At the r²SCAN+rVV10 level, Sr2C6(CO3)F2 (Amm2) shows a net spin moment of 0.00 μ_B/atom.